First-principles data

At the DFT-r2SCAN level, IrAsP (P2₁/c, no. 14) shows an energy above the convex hull of 0.0 meV per atom, an E_coh per atom of 5.18 eV/atom, a mass density of 10.02 g/cm³ and a formation energy with SOC of -0.708 eV/atom.

At the r2SCAN+SOC level, p-type carriers in strontium pyroniobate (C2/m, no. 12) shows a thermopower S with 1e+18 carriers/cm³ at 900 K of 825 uV/K, a thermopower S with 1e+19 carriers/cm³ at 900 K of 627 uV/K, a thermopower S with 1e+20 carriers/cm³ at 900 K of 429 uV/K and a thermopower S with 1e+21 carriers/cm³ at 900 K of 240 uV/K.

At the r2SCAN+rVV10 and HSE06 level, Eu₄OBr₆ (P6₃mc, no. 186) shows a frequency of the most intense IR-active phonon of 354 cm⁻¹, an intensity of the strongest IR band of 766 km/mol, a total infrared absorption intensity of 1946 km/mol and a maximum polar-mode LO frequency ωLO of 379 cm⁻¹.

At the HSE06+SOC level, electrons as charge carriers in ZnCd₂S₃ (Imm2, no. 44) shows a thermopower S with 1e+18 carriers/cm³ at room temperature of -276 uV/K, a thermopower S with 1e+19 carriers/cm³ at room temperature of -108 uV/K and a thermopower S with 1e+20 carriers/cm³ at room temperature of -28 uV/K.

According to r2SCAN+rVV10, silicon disulfide (P2₁/c, no. 14) (T = 600 K) has a lattice thermal conductivity of 2.2 W/m·K, a lattice thermal conductivity without isotope scattering of 2.3 W/m·K, a phonon thermal conductivity for a grain size of 100 nm of 1.9 W/m·K, a phonon thermal diffusivity of 1.3 mm²/s, a CV per unit volume of 1.71 MJ/(m³ K) and a heat-capacity-weighted phonon–phonon linewidth in per cent of frequency of 2.0.

According to DFT-r2SCAN, Nb2Co2GaBi (I-42d) (at 300 K) has a frequency at which the normalised accumulated lattice thermal conductivity for 100 nm crystallites reaches 50% of 84 cm⁻¹ and a frequency at which the normalised accumulated lattice thermal conductivity for 100 nm crystallites reaches 90% of 180 cm⁻¹.

At the r2SCAN+rVV10 level, AuBa₂As (Fm3̄m, no. 225) (T = 300 K) shows a lattice thermal conductivity of 1.0 W/m·K, a lattice thermal conductivity without isotope scattering of 1.0 W/m·K, a phonon thermal conductivity for a grain size of 100 nm of 0.86 W/m·K, a phonon thermal diffusivity of 0.76 mm²/s, a CV per unit volume of 1.32 MJ/(m³ K) and a heat-capacity-weighted phonon–phonon linewidth in per cent of frequency of 3.8.

At the DFT-r2SCAN level, TaLaN₃ (Cm, no. 8) (remark: signs depend on the cell's orientation) shows an electronic contribution to the Pockels coefficient r11 of 1.64 pm/V, an electronic contribution to the Pockels coefficient r21 of 1.12 pm/V, an electronic contribution to the Pockels coefficient r31 of 1.27 pm/V, an electronic contribution to the Pockels coefficient r62 of 1.14 pm/V, an electronic contribution to the Pockels coefficient r53 of 1.21 pm/V and an electronic contribution to the Pockels coefficient r51 of 1.24 pm/V.